Simulation summary

TiPtSTe3, sheet, +1.5% biaxial strain in its plane / r2SCAN+rVV10 (remark: doubtful) / work function Φ: 4.51 eV
Cd2AsBr, sheet, +0.8% uniaxial strain in its plane, at right angles to a shortest lattice vector / GGA-PBEsol / work function Φ: 4.71 eV
VSn$_3$S$_8$ (vanadium tin sulfide), free-standing 2D crystal, biaxial strain ε$_∥$ = +1.5% / GGA-PBEsol (remark: doubtful: the cells may be in different spin or electronic states, so their differences needn't come from the stated change) / work function Φ: 6.31 eV
NbSeS, free-standing 2D crystal / GGA-PBE (remark: doubtful) / work function Φ: 5.72 eV
GaNbTe2Se2, sheet / r²SCAN (remark: doubtful) / work function Φ: 5.06 eV
S1 Se1 Te6 Ti4, 2D form / GGA-PBE / work function Φ: 4.87 eV
InBiPBr, sheet, on the lattice of InBiPCl / GGA-PBE (remark: doubtful) / work function Φ: 4.97 eV
In2GaSe4, sheet, +1.5% biaxial strain in its plane / GGA-PBEsol (remark: doubtful) / work function Φ: 4.17 eV